Simulation summary

r2SCAN predicts that a Cd_Zn center in IrMg6Zn (space group I4/mmm) (1 in 9) has a density of electronic states g(E) within roughly 0.4 eV on either side of the Fermi level of 0.290 states/eV per atom.

LDA gives Co2Si2Zr (space group I4/mmm) a density of electronic states g(E) within roughly 0.4 eV on either side of the Fermi level of 0.602 states/eV per atom.